First-principles data

When Na2La2PaSe6 [C2/m] is calculated with r2SCAN+rVV10, the modulus of the lanthanum nuclear quadrupole coupling e²Qq/h is 28.1 MHz and the highest pure quadrupole resonance frequency of lanthanum is 6.01 MHz.
We ran r2SCAN+rVV10 on orthorhombic Ca2SnP (calcium tin phosphide) [No. 63] and found that its bare intraband plasma frequency ħω_p is 3.22 eV, its smallest principal Drude plasma energy ħω_p is 0.61 eV, its lowest plasmon energy ħω_pl is 13.32 eV, its solar absorptance at zero transmittance is 50 %, its daylight transmittance of a 10 nm film is 30 % and its width of the hyperbolic frequency range is 1.53 eV.